Crystal; Symmetry; System; Functional; Remark; Calculated band gap E_g [eV]
orthorhombic ordered Mg0.75Zn0.25Se; Pmn2_1; -; HSE06 hybrid DFT; -; 3.39
monoclinic BeCsSiH5; P2_1/c; -; r2SCAN meta-GGA; -; 3.60
Mn3Fe3OsN7; R3; -; r2SCAN meta-GGA; -; 0.00
monoclinic ordered GeSe0.2S0.8; C2/m; -; r2SCAN meta-GGA; -; 0.00
orthorhombic Be3MgO4; Pmn2_1; -; HSE06 hybrid DFT; -; 7.75
ScMo3; Fm-3m; -; r2SCAN meta-GGA; -; 0.00
tetragonal Ca12Si3O20H4; P4/n; -; DFT (PBEsol); -; 4.05
monoclinic Bi4Te5; C2/m; -; r²SCAN+rVV10; without spin-orbit coupling; 0.17
rock salt BaTe; -; -; HSE06 hybrid DFT; -; 2.33
triclinic GdAg15Al7B8O32H; P1; -; HSE06 hybrid DFT; -; 2.49
orthorhombic AlScBeO4; Pnma; -; HSE06 hybrid DFT; -; 6.71
orthorhombic HfLa2Te4Se; Pnma; -; HSE06 hybrid DFT; -; 1.01
monoclinic Bi8Lu8Na16HTe32; C2/m; nonmagnetic calculation; r²SCAN+rVV10; -; 0.00
Zn3BeAl8O16; I-42d; -; HSE06 hybrid DFT; -; 6.43
YThCo10; Cmmm; -; r2SCAN meta-GGA; -; 0.00
GdY2Sc3O6(O2)3; Cm; -; PBE0; -; 6.07